{"compound": "Li2CaSi", "space_group": "No. 216", "method": "PBEsol", "remark": "doubtful: the gap is so narrow that the bands may be inverted", "mean electron mass [m_e]": 0.37}
{"compound": "FeNi2Te4", "space_group": "No. 12", "method": "SevenNet-0 (machine-learned potential)", "volume [Å³/atom]": 20.2}
{"compound": "SnSi3O8", "space_group": "No. 143", "method": "HSE06", "theoretical band gap [eV]": 5.46}
{"compound": "Ge2O3", "space_group": "No. 14", "method": "BLYP", "mean electronic relative permittivity": 5.550, "long-wavelength refractive index (mean over directions)": 2.356}